Compound, Symmetry, Case, Method, Result, experiment
PtPS, "C2/c, monoclinic", -, r2SCAN+rVV10, density 7.78 g/cc; energy relative to competing phases 7 meV/atom; cohesive energy (E_coh) 4.86 eV per atom, -
KVF3, C2221, -, r2SCAN+rVV10, density 3.46 g/cc; cohesive energy (E_coh) 4.79 eV per atom, -
RuAt2, "Fd-3m, cubic", -, r2SCAN meta-GGA, density 8.83 g/cc; energy relative to competing phases 144 meV/atom, -
TbMn2Ge2, "I4/mmm, tetragonal", -, DFT (PBE), density 8.14 g/cc; energy relative to competing phases -38 meV/atom; DOS(EF) 0.48 per eV per atom, -
WReC, "P63/mmc, hexagonal", no spin, r2SCAN meta-GGA, density 17.75 g/cc; cohesive energy (E_coh) 7.67 eV per atom; DOS(EF) 0.52 per eV per atom, -
LiMnO2, "P21, monoclinic", -, r2SCAN+U+rVV10, density 4.20 g/cc, "LiMnO2 (orthorhombic, Pmmn): density 4.2 g/cm³"
Li3Y2P3, "R-3m, rhombohedral", -, r2SCAN meta-GGA, density 3.40 g/cc; energy relative to competing phases 1 meV/atom; cohesive energy (E_coh) 4.23 eV per atom, -
CeRhAs, "I41md, tetragonal", -, r2SCAN meta-GGA, density 8.38 g/cc; energy relative to competing phases 20 meV/atom; cohesive energy (E_coh) 5.33 eV per atom; DOS(EF) 1.32 per eV per atom, -
BaZnSi, "P4/nmm, tetragonal", -, r2SCAN meta-GGA, density 4.98 g/cc; energy relative to competing phases 57 meV/atom; cohesive energy (E_coh) 3.13 eV per atom; DOS(EF) 0.11 per eV per atom, -
KAgPdBr6, R3, -, r2SCAN meta-GGA, density 4.72 g/cc; energy relative to competing phases 38 meV/atom; cohesive energy (E_coh) 2.47 eV per atom, -
CsMnCu3As2, "P21/m, monoclinic", -, r2SCAN+rVV10, density 6.32 g/cc; energy relative to competing phases 35 meV/atom; cohesive energy (E_coh) 3.55 eV per atom; DOS(EF) 0.05 per eV per atom, -
Au2TiIn, Fm-3m, -, DFT (PBE), density 12.49 g/cc; energy relative to competing phases 74 meV/atom; cohesive energy (E_coh) 3.72 eV per atom; DOS(EF) 0.53 per eV per atom, -
Cs2InIO6, R-3m, -, r2SCAN+rVV10, density 6.28 g/cc; cohesive energy (E_coh) 3.55 eV per atom, -
YAlO3, "I4/mcm, tetragonal", -, r2SCAN meta-GGA, density 5.42 g/cc; energy relative to competing phases 45 meV/atom; cohesive energy (E_coh) 6.84 eV per atom, "YAlO3 (Pnma): density 5.37 g/cm³ (298 K, Ce-activated)"
CsMn4PSe3, "Amm2, orthorhombic", -, r2SCAN+rVV10, density 4.02 g/cc; energy relative to competing phases 72 meV/atom; cohesive energy (E_coh) 3.83 eV per atom, -
KTlO, "C2/m, monoclinic", -, rev-vdW-DF2, density 6.14 g/cc; energy relative to competing phases -79 meV/atom, -